Calculated properties

Q: What does HSE06 give for RhSi3P3 (P1)?
A: The calculated direct band gap is 1.50 eV and the calculated band gap with SOC is 1.28 eV.

Task: estimate the HSE06 result for C₁₀H₆N₄O₄ (P2₁/c, #14).
Answer: calculated direct band gap 3.09 eV and calculated band gap with SOC 3.09 eV

Task: estimate the HSE06 result for BaMgBiH (P3m1, #156).
Answer: calculated direct band gap 2.28 eV, calculated band gap with SOC 1.47 eV and calculated minimum direct band gap with spin-orbit coupling 1.80 eV

Q: What does HSE06 give for CaFeSnF₆ (P4₂nm, #102)?
A: The calculated direct band gap is 4.08 eV and the calculated band gap with SOC is 3.98 eV.

Q: What does HSE06 give for CaZn₂Si₂O₇·H₂O (Aea2, #41)?
A: The calculated direct band gap is 5.54 eV and the calculated band gap with SOC is 5.53 eV.

Task: estimate the HSE06 result for Ba₄CdRu₃O₁₂ (C2/m, #12).
Answer: calculated direct band gap 1.78 eV

Q: What does HSE06 give for PmYCl₃ (C2/m, #12) (remark: 4f levels left out)?
A: The calculated direct band gap is 1.24 eV.

Q: What does HSE06 give for Np₆PuO₁₂ (R3̄, #148)?
A: The calculated direct band gap is 0.83 eV.

Task: estimate the r2SCAN+U result for MgNiPdF₆ (P4₂nm, #102).
Answer: calculated direct band gap 2.24 eV

Task: estimate the HSE06 result for CaCr2Se4 (P2/m).
Answer: calculated direct band gap 1.67 eV

Task: estimate the GW (G0W0@r2SCAN) result for MgS₂O₇ (P1̄, #2).
Answer: calculated direct band gap 10.11 eV, quasiparticle renormalization factor Z at the VBM 0.82 and QP renormalization factor Z_CBM 0.87

Task: estimate the HSE06 result for KTiSn₂Cl₈ (P2/m, #10).
Answer: calculated direct band gap 2.57 eV and calculated band gap with SOC 2.53 eV